DFT results

GaBPSb in P3m1, -0.8% biaxial strain in the (10-10) plane by HSE06@PBE -> calculated smallest direct gap 1.536 eV
InGaSSe, sheet by HSEsol -> calculated smallest direct gap 2.272 eV